Calculated properties

Formula & Case & Functional & Remark & Zn 2p3/2 core-level binding energy (CLBE, from the surface's pre-adsorption vacuum level, aligned to one measured peak) [eV] \\
\hline
hydroxylated wurtzite ZnO(10-10) with 3.0 terminal OH, 3.0 bridging OH and 3.0 H$_{2}$O per nm² & surface Zn atom (bonded to 4 O, and to O of the adsorbate; 1.4 Å below the adsorbate-free surface's top heavy atom) beside reacted HCOOH (split into CHO2 (on Zn) and H (on O)), adsorbate coverage of 0.75 per nm² & PBEsol ΔSCF on r2SCAN+rVV10 geometries & its calibration, in a metal, may not carry over; other products may be lower & 1025.98 \\